Simulation summary

Crystal; Functional; Remark; Result
I4/mcm Mo2B(001) on Fm-3m CaS(100); r2SCAN+rVV10; this method failed a lab check: work of separation; work of separation 1.45 J/m^2
Mo0.75W0.25Se2 on PbI2; r2SCAN+rVV10 with HSE06 band edges; this method failed a lab check: barrier for holes; barrier height for holes going from PbI2 to Mo0.75W0.25Se2 -1.26 eV
Tl2PtCl6(110) with a Pt(110) overlayer; r2SCAN+rVV10; this method failed a lab check: work of separation; work of separation 0.843 J/m^2
MgSe(100) with a MnSe(100) overlayer; r2SCAN+rVV10; -; "work of separation 1.08 J/m^2; closest atomic contact across the interface 2.71 Å; dipole potential step across the interface 0.338 eV"